DFT results

With transition-state theory on rev-vdW-DF2//r2SCAN+rVV10, we obtain for the reaction [C8H17O3P]H* + RuO4 → [C8H17O3P]ORuO2(OH)* at a full inhibitor layer of octylphosphonic acid (bound by OctPO3H2 + OH* → PC8H18O3* + H2O; 0.7 per nm²) on methylated amorphous SiO2 (a model of SiOCH), with 2.8 Si-CH3 and 1.4 OH per nm² (1.45 nm² cell, gas at 10 Pa) (remark: not checked against measurements; one patch of a glass that a learned potential made; the slab may have a lower form; with estimated vibrations) a Arrhenius activation energy of the reaction from the adsorbed state (250 °C) of 0.72 eV, a log10 of the rate constant of the reaction from the adsorbed state in s⁻¹ (250 °C) of 5.3, a log10 of the reverse rate constant in s⁻¹ (250 °C) of -2.3 and a log10 of the reaction probability per collision (250 °C) of -8.3.